{"formula": "zinc-blende InP", "sg": "F-43m", "case": "Cu on In's site, charge -2, no free-carrier scattering, 1e20 defects/cm³", "xc": "PBEsol (partly with r2SCAN force constants) + T-matrix and Boltzmann transport", "remark": "the same calculation in r2SCAN missed its lab check on dopants that give free carriers; the defect's scattering is probably a little low; the change in the bonds probably reaches beyond the atoms calculated", "lattice thermal conductivity at 300 K (free paths limited by boundaries to 20 nm) [W/(m K)]": 3.87, "lattice thermal conductivity at 300 K (free paths limited by boundaries to 100 nm) [W/(m K)]": 8.87, "lattice thermal conductivity at 300 K (free paths limited by boundaries to 1000 nm) [W/(m K)]": 19.0}
{"formula": "ZnInGaO4", "sg": "R3m", "case": "Zr on In's site, ordered model, charge +1, no free-carrier scattering, 1e20 defects/cm³, averaged over directions", "xc": "r2SCAN + T-matrix and Boltzmann transport", "remark": "this method missed its lab check on dopants that give free carriers; the defect's scattering is probably a little low; the change in the bonds probably reaches beyond the atoms calculated; the real, disordered material conducts heat much less well", "lattice thermal conductivity at 300 K (with only the defect's force-constant change) [W/(m K)]": 23.5}
{"formula": "4H-SiC", "sg": "P63mc", "case": "Ba on Si's site, 4H polytype, quasi-cubic (k) Si site, charge -2, no free-carrier scattering, averaged over directions", "xc": "HSE06 (partly with r2SCAN force constants) + T-matrix and Boltzmann transport", "remark": "the same calculation in r2SCAN missed its lab check on dopants that give free carriers; the defect's scattering is probably a little low; from a small supercell, whose images affect the defect strongly", "lattice thermal conductivity at 300 K (1e17 defects/cm³) [W/(m K)]": 467, "lattice thermal conductivity at 300 K (1e18 defects/cm³) [W/(m K)]": 438, "lattice thermal conductivity at 300 K (1e19 defects/cm³) [W/(m K)]": 316, "lattice thermal conductivity at 300 K (1e20 defects/cm³) [W/(m K)]": 128}
{"formula": "bixbyite In₂O₃", "xc": "r2SCAN + Boltzmann transport (3- and 4-phonon and isotope scattering)", "remark": "not checked against measurements", "lattice thermal conductivity at 300 K (free paths limited by boundaries to 20 nm) [W/(m K)]": 3.82, "lattice thermal conductivity at 300 K (free paths limited by boundaries to 100 nm) [W/(m K)]": 6.44, "lattice thermal conductivity at 300 K (free paths limited by boundaries to 1000 nm) [W/(m K)]": 10.8}
{"formula": "wurtzite ZnO", "sg": "P63mc", "case": "Na on Zn's site, charge -1, no free-carrier scattering, 1e20 defects/cm³, averaged over directions", "xc": "PBEsol (partly with r2SCAN force constants) + T-matrix and Boltzmann transport", "remark": "the same calculation in r2SCAN missed its lab check on dopants that give free carriers; the defect's scattering is probably a little low", "lattice thermal conductivity at 300 K (free paths limited by boundaries to 20 nm) [W/(m K)]": 9.42, "lattice thermal conductivity at 300 K (free paths limited by boundaries to 100 nm) [W/(m K)]": 17.8, "lattice thermal conductivity at 300 K (free paths limited by boundaries to 1000 nm) [W/(m K)]": 28.7}
{"formula": "alpha-Al2O3", "sg": "R-3c", "case": "Re on Al's site, charge +1, 3 unpaired electrons, no free-carrier scattering, 1e20 defects/cm³, averaged over directions", "xc": "r2SCAN + T-matrix and Boltzmann transport", "remark": "this method missed its lab check on dopants that give free carriers; leaves out scattering by the defect's spin or reorientation; may not be converged in the phonon mesh", "lattice thermal conductivity at 300 K (with only the defect's mass change) [W/(m K)]": 27.9}
{"formula": "c-BP", "case": "zirconium dopant on a boron site (ZrB), q = +1, Zr relaxed off-site, no electron–phonon scattering", "xc": "HSE06 (partly with r2SCAN force constants) + T-matrix and Boltzmann transport", "remark": "the same calculation in r2SCAN missed its lab check on dopants that give free carriers; rough, as it's largely extrapolated to long waves; from a small supercell, whose images affect the defect strongly", "lattice thermal conductivity at 300 K (1e21 defects/cm³) [W/(m K)]": 40.8}
{"formula": "Si", "case": "fluorine interstitial defect (Fᵢ), charge state -1, free-carrier scattering neglected, defect concentration 1 × 10²⁰ cm⁻³", "xc": "PBEsol (partly with r2SCAN force constants) + T-matrix and Boltzmann transport", "remark": "the same calculation in r2SCAN missed its lab check on dopants that give free carriers", "lattice thermal conductivity at 300 K (with only the defect's force-constant change, as if it had no mass) [W/(m K)]": 97.1}
{"formula": "β-Ga₂O₃", "sg": "C2/m", "case": "gold dopant on a gallium site (AuGa), 1×10²⁰ defects per cm³ on octahedral gallium sites, each of charge +2, ignoring scattering by free electrons and holes, mean over crystal directions", "xc": "HSE06 (partly with r2SCAN force constants) + T-matrix and Boltzmann transport", "remark": "the same calculation in r2SCAN missed its lab check on dopants that give free carriers", "lattice thermal conductivity at 300 K (with only the defect's mass change) [W/(m K)]": 13.6}
{"formula": "rutile SnO₂", "case": "gold dopant on a tin site (AuSn), q = +1, defect density 1×10²⁰ cm⁻³, without phonon-carrier scattering, orientational average", "xc": "r2SCAN + T-matrix and Boltzmann transport", "remark": "this method missed its lab check on dopants that give free carriers", "lattice thermal conductivity at 300 K (with only the defect's mass change) [W/(m K)]": 40.6}
{"formula": "GaN", "case": "zinc dopant on a gallium site (ZnGa), q = -1, defect density 1×10²⁰ cm⁻³, without phonon-carrier scattering, orientational average", "xc": "PBEsol (partly with r2SCAN force constants) + T-matrix and Boltzmann transport", "remark": "the same calculation in r2SCAN missed its lab check on dopants that give free carriers", "lattice thermal conductivity at 300 K (with only the defect's mass change) [W/(m K)]": 223}
{"formula": "wurtzite BeO", "case": "lithium dopant on a beryllium site (LiBe), q = -1, defect density 1×10²⁰ cm⁻³, without phonon-carrier scattering, orientational average", "xc": "PBEsol (partly with r2SCAN force constants) + T-matrix and Boltzmann transport", "remark": "the same calculation in r2SCAN missed its lab check on dopants that give free carriers", "lattice thermal conductivity at 300 K (with only the defect's mass change) [W/(m K)]": 368}